DFT results

Calculations on Na2Ga2SeTe3 in C2 with LDA yield a formation energy of -0.6 eV per atom.
With HSEsol, we obtain for Sc3AsS2 in Immm a volume of 18 Å³ per atom.